Calculated properties

Mg₅Zn (Amm2, no. 38)
functional: PET-OMAD-S (machine-learned potential)
mean atomic volume: 21 Å^3/atom

Nd2CuO4 (I4/mmm)
functional: GGA-PBEsol
mass per unit volume: 7.751 g/cc
mean NN distance: 2.148 Å
a-axis lattice constant: 3.895 Å
cell parameter along the c axis: 11.75 Å
average of the 4 shortest interatomic distances from the Nd site: 2.298 Å
experiment: density 7.3 g/cm³ (tetragonal), a = 3.939 Å (Nd2CuO4 type)